ScSb₃Te₆ (P2₁/m, #11) was studied in r²SCAN+rVV10, where its density ρ equals 6.01 g/cm^3, its energy above the lowest-energy combination of other phases equals 7 meV per atom and its cohesion energy equals 3.21 eV per atom.
Within the RPA on the bulk modulus (on r²SCAN's orbitals), Re₃OsN (P6₃mc, #186) is found to have a B0 (RPA) of 392 GPa.
CuGaMoO₅ (P1̄, #2) was studied in r²SCAN+rVV10, where its average volume per atom equals 12 Å^3/atom.
Within r²SCAN+D4, As₂Se₃(100) surface (Pnma, #62) is found to have an ionisation energy of 5.3 eV.
Within r2SCAN meta-GGA, AlHf2O3 (Pmmn) is found to have an average volume per atom of 13 Å^3/atom.
Within diffusion Monte Carlo on cohesion (with LDA's fixed nodes), Si3B2N6 (R-3c) is found to have a cohesive energy E_coh from diffusion quantum Monte Carlo of 5.70 eV per atom.
K₃NaAg₄(NO₃)₄F₄ (Pm, #6) was studied in GW (G0W0@r²SCAN), where its calculated energy gap equals 5.2 eV.
Within r2SCAN meta-GGA, TiVN₂ (Fd3̄m, #227) is found to have a bulk elastic modulus of 266 GPa.
Zr₃CO₄ (P3̄m1, #164) was studied in r²SCAN+rVV10, where its ΔEf equals -3.0 eV per atom.
Within rev-vdW-DF2, Hf₃Te₇ (R3̄, #148) (NSP calculation) is found to have a ΔEf of -0.6 eV per atom.
Y2Cu2MgS5 (P21/c) was studied in r2SCAN meta-GGA, where its average volume per atom equals 19 Å^3/atom.
Mn₄Pd₃Pt (I4/mmm, #139) was studied in r2SCAN meta-GGA, where its bulk elastic modulus equals 153 GPa.
Within r2SCAN meta-GGA, V₃Tc₃MnRu(415̄0) surface (R3̄m, #166) is found to have a surface energy γ of 3.1 J m-2.
Within r2SCAN meta-GGA, ZnAl2SiN4 (I-4) is found to have an average volume per atom of 10 Å^3/atom.
Within r²SCAN+rVV10, Mo₂MnB₂(211) surface (P4/mbm, #127) is found to have a surface energy γ of 3.5 J m-2.
AlB2 (P6/mmm) was studied in r2SCAN meta-GGA, where its average volume per atom equals 8 Å^3/atom.
Within r2SCAN meta-GGA, NbF₃ (Cmmm, #65) is found to have a density ρ of 3.76 g/cm^3 and a cohesion energy of 5.31 eV per atom. In experiments on NbF3 (Pm-3m), the density is 4.02 g/cm³.
Within r2SCAN meta-GGA, Sr₃SnOSe₄ (Cmc2₁, #36) (NSP calculation) is found to have a calculated energy gap of 2.2 eV.
LaMn3AlN4 (P-1) was studied in r2SCAN meta-GGA, where its average volume per atom equals 12 Å^3/atom.
Cu5InSe4 (P1) was studied in r²SCAN+rVV10, where its ΔEf equals -0.3 eV per atom.
Within r²SCAN+rVV10, PbAuInO₅ (Pna2₁, #33) is found to have a magnetization M of 0.0 Bohr magnetons per atom.
Within DFT (PBEsol), La₃Cr₂N₆ (I4/mmm, #139) is found to have a bulk elastic modulus of 177 GPa.
Within HSE06 hybrid DFT, LiBC7 (Pnma) is found to have a calculated energy gap of 0.6 eV.
Within r²SCAN+U, Ni₃TeO₆ (R3, #146) is found to have a spin-spiral energy gain over the lowest collinear state of 0.0 meV per magnetic atom, a spin-spiral rotation angle per unit length of 0 ° per nm, an angular deviation δθ from collinearity for the nearest twisted spin pair in the magnetic spiral of 0.00 deg and a proportion of the spin-twist energy penalty cancelled by competing interactions of 0.00 %.